Compound; Space group; System; Functional; Result; experimental value
hexagonal KScO₂; P6₃/mmc, #194; -; PBEsol; "lowest zone-center optical phonon frequency (negative if imaginary) 78.63 cm⁻¹; mean κ_lat (T = 300 K) 9.247 W/mK; lattice thermal conductivity κ_⊥ (normal to c) at room temperature 10.53 W/mK; c-axis κ_lat at room temperature 6.689 W/mK; mean phonon thermal conductivity κ_ph at room temperature, excluding phonon-isotope scattering 9.311 W/mK"; -
tetragonal MgV₂Rh₃; P4/mmm, #123; -; PBEsol; lowest zone-center optical phonon frequency (negative if imaginary) 88.74 cm⁻¹; -
Ca2Pd3Si; R-3m; +2% biaxial strain in the (11-20) plane; PBEsol; lowest zone-center optical phonon frequency (negative if imaginary) 82.98 cm⁻¹; -
trigonal Al₃AsSb₂; P3m1, #156; -0.8% equibiaxial strain in (0001); r2SCAN; "lowest zone-center optical phonon frequency (negative if imaginary) 50.21 cm⁻¹; mean κ_lat (T = 300 K) 39.90 W/mK; lattice thermal conductivity κ_⊥ (normal to c) at room temperature 42.53 W/mK; c-axis κ_lat at room temperature 34.65 W/mK; mean phonon thermal conductivity κ_ph at room temperature, excluding phonon-isotope scattering 40.87 W/mK"; -
As2Se3; P-3m1; -; LDA; lowest zone-center optical phonon frequency (negative if imaginary) 70.93 cm⁻¹; -
VPdNi2Ge2; P4mm; -; r2SCAN; lowest zone-center optical phonon frequency (negative if imaginary) 97.05 cm⁻¹; -
3R beta-CuCNS; -; under uniaxial strain of +2% in the [112̄0] direction; r2SCAN; "lowest zone-center optical phonon frequency (negative if imaginary) 117.1 cm⁻¹; one-third of the trace of the high-frequency dielectric tensor 4.565; mean long-wavelength refractive index 2.136"; -
rhombohedral As₂SSe₂; R3̄m, #166; -; LDA; lowest zone-center optical phonon frequency (negative if imaginary) 67.44 cm⁻¹; -
hexagonal beryllium nitride; -; under biaxial strain of +2.4% in the (0001) plane, other dimensions fixed; PBEsol; lowest zone-center optical phonon frequency (negative if imaginary) 205.9 cm⁻¹; -
orthorhombic MoRu₇; Fmm2, #42; -; PET-MAD-S 1.6 (machine-learned potential); lowest zone-center optical phonon frequency (negative if imaginary) 98.68 cm⁻¹; -
tetragonal Ca₂Zn₂OSe₂F₂; I4/mmm, #139; -; r2SCAN; "lowest zone-center optical phonon frequency (negative if imaginary) -68.17 cm⁻¹; one-third of the trace of the high-frequency dielectric tensor 4.893; mean long-wavelength refractive index 2.212"; -
rhombohedral GaAuBi₂; R3m, #160; -; HSE06; lowest zone-center optical phonon frequency (negative if imaginary) 26.05 cm⁻¹; -
orthorhombic AgCu₂PS₄; Pmn2₁, #31; +2.4% [010] uniaxial strain, lateral dimensions fixed; PBEsol; lowest zone-center optical phonon frequency (negative if imaginary) 43.20 cm⁻¹; -
orthorhombic MgVO₃; Cmcm, #63; under uniaxial strain of -1% in the [001] direction; r2SCAN; lowest zone-center optical phonon frequency (negative if imaginary) 93.35 cm⁻¹; -
tetragonal Ba₂PtSe; P4/mmm, #123; -; PBEsol; lowest zone-center optical phonon frequency (negative if imaginary) 37.62 cm⁻¹; -
BaMgBO3F; P-6; -; PBEsol; "lowest zone-center optical phonon frequency (negative if imaginary) 129.8 cm⁻¹; one-third of the trace of the high-frequency dielectric tensor 2.897; mean long-wavelength refractive index 1.702; birefringence n_∥ − n_⊥ relative to the optic axis -0.030"; -
monoclinic LiScBr₄; P2/m, #10; -; optB88-vdW; lowest zone-center optical phonon frequency (negative if imaginary) 70.18 cm⁻¹; -
trigonal ordered MgS₀.₅Te₀.₅; P3m1, #156; -; r2SCAN; lowest zone-center optical phonon frequency (negative if imaginary) 32.42 cm⁻¹; -
orthorhombic AlBN₂; Pmc2₁, #26; -2.4% equibiaxial strain in (100); PBEsol; "lowest zone-center optical phonon frequency (negative if imaginary) 254.1 cm⁻¹; mean κ_lat (T = 300 K) 70.57 W/mK; mean phonon thermal conductivity κ_ph at room temperature, excluding phonon-isotope scattering 71.56 W/mK"; -
cubic TiIrP; F4̄3m, #216; under 2 GPa pressure; SevenNet-0 (machine-learned potential); lowest zone-center optical phonon frequency (negative if imaginary) 162.0 cm⁻¹; -
V2O; P-3m1; on the lattice of Ti2O; PET-MAD-S 1.6 (machine-learned potential); lowest zone-center optical phonon frequency (negative if imaginary) -126.5 cm⁻¹; -
HfTiSe3Te; P3m1; -; r²SCAN+D3(BJ); lowest zone-center optical phonon frequency (negative if imaginary) 25.20 cm⁻¹; -
BaSi2; P6/mmm; -2% biaxial strain in the (11-20) plane; HSE06; lowest zone-center optical phonon frequency (negative if imaginary) -90.19 cm⁻¹; -
tetragonal ordered Hf₀.₅Ti₀.₅Al; P4/mmm, #123; +3% shear deformation between [001] and [110]; HSE06; lowest zone-center optical phonon frequency (negative if imaginary) 214.0 cm⁻¹; -
hexagonal YRuAl; P6̄2m, #189; -; HSEsol; lowest zone-center optical phonon frequency (negative if imaginary) 93.96 cm⁻¹; -
tetragonal Hf₃Nb₅Ru₄; I4/mmm, #139; under uniaxial strain of -2% in the [001] direction; PBEsol; lowest zone-center optical phonon frequency (negative if imaginary) 77.57 cm⁻¹; -
Ag2SnCdCl6; R3; -; LDA; lowest zone-center optical phonon frequency (negative if imaginary) 36.75 cm⁻¹; -
tetragonal ditantalum silicide; I4/mcm, #140; -1.2% equibiaxial strain in (110); HSE06; lowest zone-center optical phonon frequency (negative if imaginary) 110.4 cm⁻¹; -
B3 zinc oxide; -; +2.4% [001] uniaxial strain, lateral dimensions fixed; PET-OMAD-S (machine-learned potential); lowest zone-center optical phonon frequency (negative if imaginary) 357.5 cm⁻¹; -
scheelite SrWO4; I41/a; -1.6% uniaxial strain along [110]; r2SCAN; "lowest zone-center optical phonon frequency (negative if imaginary) 72.90 cm⁻¹; one-third of the trace of the high-frequency dielectric tensor 3.357; mean long-wavelength refractive index 1.832"; unstrained SrWO4 (scheelite, I41/a): refractive index = 1.8765 (single crystal, at 808 nm, in the basal plane, minimum deviation prism)
orthorhombic CsRbSbF₅; Amm2, #38; +0.8% equibiaxial strain in (100); PBEsol; "lowest zone-center optical phonon frequency (negative if imaginary) 20.32 cm⁻¹; one-third of the trace of the high-frequency dielectric tensor 2.451; mean long-wavelength refractive index 1.565"; -
NaCaLaBr6; P3; on the lattice of NaSrLaBr6; r2SCAN; "lowest zone-center optical phonon frequency (negative if imaginary) 50.95 cm⁻¹; one-third of the trace of the high-frequency dielectric tensor 3.729; mean long-wavelength refractive index 1.931; birefringence n_∥ − n_⊥ relative to the optic axis 0.042"; -